Computed values

optB88-vdW gives AgBa2O6Sb (I4/m, No. 87) a computed largest Eg near the Fermi energy of 0.946 eV and a computed gap between the highest occupied and lowest unoccupied levels of 0.946 eV. GGA-PBEsol gives a (001)-oriented film of ordered Mg0.2Cd0.8O (about 9 Å thick, with Hg for the outermost Cd) a computed bandgap energy of 0.00 eV. r²SCAN gives a neutral carbon-on-nitrogen antisite defect (C(N)) (next to 2 Hf and 4 Nb) in C2HfN2Nb3 (Cm, No. 8) (32-atom cell) a density of states N(E) averaged over approximately EF ± 0.4 eV of 0.345 states/eV per atom. optB88-vdW gives sodium on the tantalum site (Na(Ta)) in 1T-S2Ta (25% Na) a density of states N(E) averaged over approximately EF ± 0.4 eV of 0.301 states/eV per atom. r²SCAN predicts that beryllium on the silicon site (Be(Si)) (site 2 of 4) in O2Si (P1, No. 1) (1 in 8) has a total magnetic moment per cell of 2 Bohr magnetons, a highest spin moment of any atom of 0.550 Bohr magnetons and a median energy of optical transitions of 2.346 eV. BEEF-vdW predicts that the (001) surface of Pd2B (Pnnm) (7.8 Å film) has a density of states N(E) averaged over approximately EF ± 0.2 eV of 0.424 states/eV per atom. r2SCAN+SOC gives a CaIrPtSi2(1 0 0) slab (P4/nmm, No. 129) (4.1 Å film) a surface energy per unit area of 1.55 J/m^2. HSE predicts that a Cu4GaY5(1 1 0) slab (P4/mmm, No. 123) (7.3 Å film) has a computed bandgap energy of 0.00 eV. r²SCAN gives a ScSeTe(0 1 0) slab (Cmcm, No. 63) (21.7 Å film) a mean NN distance of 2.773 angstrom, a slab thickness between the outermost nuclei of 21.04 angstrom and a shortest nearest-neighbor distance of 2.649 angstrom. r²SCAN gives MnNi2Zn (Fm-3m) a lattice parameter a of 5.751 angstrom, a crystal density of 8.300 g/cm³, a mean NN distance of 2.490 angstrom and a shortest nearest-neighbor distance of 2.490 angstrom. MACE-MPA-0+D3(BJ) (machine-learned potential) predicts that the (11-20) surface of Cd3ZnS2Te2 (P3m1) (10.7 Å film) has a surface energy per unit area of 0.34 J/m^2. rMS-RPBEl predicts that Ca2IrPt3Si4 (C222, No. 21) has a density of states N(E) averaged over approximately EF ± 0.4 eV of 0.350 states/eV per atom. r2SCAN+D3(BJ) predicts that a NbRh(1 0 1) slab (P4/mmm, No. 123) (11.4 Å film) (remark: doubtful: the cells may differ in a second way, such as a distortion that only some of them made, so their differences needn't come from the stated change) has a density of states N(E) averaged over approximately EF ± 0.2 eV of 0.649 states/eV per atom. GGA-PBEsol predicts that C15 CaPd2 has a density of states N(E) averaged over approximately EF ± 0.4 eV of 0.505 states/eV per atom. rSCAN gives In3WO3F3 (R3) a mh* (harmonic average over directions) of 1.163 m₀. HSE06@PBE gives BiSb3Se4Te2 (Cm) a computed min. direct gap of 0.861 eV. HSE gives CsF6LiZr (P312, No. 149) a lattice parameter a of 5.505 angstrom, a unit-cell parameter c of 6.517 angstrom, a crystal density of 3.350 g/cm³, a mean NN distance of 2.133 angstrom and a shortest nearest-neighbor distance of 2.014 angstrom. GGA-PBEsol gives a (001) film of GeO2 (about 10 Å thick) a lattice parameter a of 2.881 angstrom, a lattice constant b of 13.69 angstrom, a mean NN distance of 1.868 angstrom and a thickness excluding van der Waals radii of 10.90 angstrom. GGA-PBEsol predicts that an AsGaRa(11-20) slab (P3m1, No. 156) (10.9 Å film) has a surface energy per unit area of 0.45 J/m^2. r2SCAN+D3(BJ)-ATM predicts that a Mo3NbW2(0 1 0) slab (Cmmm, No. 65) (14.2 Å film) has a computed bandgap energy of 0.00 eV. HSE predicts that ordered Ca3Sn0.5Si0.5O (Fm-3m, No. 225) has a cell volume per atom of 21.7 Å3/atom. r²SCAN gives a neutral vacant oxygen site (Va(O)) (site 3 of 4) in Cu2MgO8P2 (C2, No. 5) (52-atom cell) a maximum atomic displacement in the host lattice of 1.520 angstrom. AM05 predicts that a CoNi(0 0 1) slab (Pnma, No. 62) (9.9 Å film) (remark: doubtful: it includes the strain energy of another functional's geometry) has a surface energy per unit area of 3.20 J/m^2. GGA-PBEsol gives a layered perovskite O4RuSr2(1 0 0) slab (I4/mmm, No. 139) (9.6 Å film) an E_vac − EF of 3.20 eV.